Computed values

Q: What does HSE06+D3 give for Mg3ZnO3(OH)F (P-3m1)?
A: The magnetic moment is 0.0 μB/atom.

Task: estimate the r²SCAN result for LaHf2NbN4 (P21/m).
Answer: magnetic moment 0.0 μB/atom

Task: estimate the r²SCAN result for Li3B3Te2O12 (Ia-3d).
Answer: magnetic moment 0.0 μB/atom

Q: What does r2SCAN+rVV10 give for Ta2NiS6 (C2/m)?
A: The magnetic moment is 0.0 μB/atom.

Task: estimate the r²SCAN result for Sc8Al5N4 (P63/m).
Answer: magnetic moment 0.0 μB/atom

Task: estimate the r2SCAN+rVV10 result for SrDy3Si4 (P21/m) (remark: 4f moments left out).
Answer: magnetic moment 0.0 μB/atom

Q: What does r²SCAN give for CaY2O4 (Fd-3m)?
A: The magnetic moment is 0.0 μB/atom.

Task: estimate the r²SCAN result for NaZr3Nb6N6S6 (P-31m).
Answer: magnetic moment 0.0 μB/atom

Task: estimate the r2SCAN+rVV10 result for KHf12B16Bi7 (R3m) (remark: the magnetic order is undecided).
Answer: magnetic moment 0.0 μB/atom

Q: What does r²SCAN give for Ba6Lu2Al4O15 (P2/c)?
A: The magnetic moment is 0.0 μB/atom.

Task: estimate the r²SCAN result for Ba4VN4 (P-1).
Answer: magnetic moment 0.0 μB/atom

Task: estimate the r²SCAN result for IrPt7Si4 (P-43m).
Answer: magnetic moment 0.0 μB/atom